{"formula": "thermal ALD of RuSi on Ru/Si-terminated CsCl-type RuSi(110) from RuF5, then SiH4", "case": "doses: 10 Pa for 2 s then 100 Pa for 10 s, with 5 s purges", "xc": "a mean-field microkinetic model on optB88-vdW//rev-vdW-DF2 (worse than guessing on published processes)", "remark": "this model missed its lab check; some by-products' volatility is assumed; saturation is unsure, as dense layers rebuild the surface; no growth of RuSi; that may be false, as this functional puts deposition too far uphill; the amount may depend on the film's assumed reach; a gap in growth may be false, as a full layer can jam in the model", "net growth per cycle (GPC) of Ru at 300 °C [atoms/nm²]": 0.10, "net growth per cycle (GPC) of Si at 300 °C [atoms/nm²]": 0.16}
{"formula": "thermal atomic layer deposition of ruthenium on Ru(10-15) from (ethylbenzene)(1,3-cyclohexadiene)ruthenium and then HCOOH", "case": "doses: 10 Pa for 2 s then 100 Pa for 10 s, with 5 s purges, PhEt: ethylbenzene, chd: 1,3-cyclohexadiene", "xc": "a mean-field microkinetic model on r²SCAN+rVV10//rev-vdW-DF2 (worse than guessing on published processes)", "remark": "this model missed its lab check; every site acts as a step edge in the model; the precursor already loosens a ligand as it lands; the model has no sink for the precursor's carbon, so any that stays limits growth; unlimited, CVD-like growth from an endless supply of gas, with solid C favoured", "net growth per cycle (GPC) of Ru at 300 °C [atoms/nm²]": 200, "net growth per cycle (GPC) of Ru at 400 °C [atoms/nm²]": 3600}